Crystal & Symmetry & Case & Functional & Result \\
\hline
hcp Ru & - & - & WC & N(E) within ~0.2 eV of E$_{F}$ 0.811 states/eV per atom; mean carrier speed at the Fermi energy 6.477 10⁵ m/s \\
Eu$_{2}$Au$_{4}$GaGe$_{3}$ & P-4m2 & - & MACE-MPA-0 (machine-learned potential) & second-order elastic constant C$_{44}$ 24.29 GPa; polycrystalline Poisson's ratio ν (Hill average) 0.376; isotropic aggregate V$_{P}$ 3.152 km s⁻¹; shear sound speed (polycrystalline) 1.406 km s⁻¹; θ$_{D}$^el 169.5 K \\
Cs$_{2}$AuRhF$_{6}$ & Fm-3m & - & HLE17 & computed energy band gap 1.66 eV \\
Pb$_{2}$ZrSnO$_{6}$ & Pmm2 & -1% biaxial strain in the (001) plane & SevenNet-l3i5+D3(BJ) (machine-learned potential) & ΔE vs. the undeformed cell 2.307 meV/atom; average in-plane stress (tensile positive) -2.590 GPa \\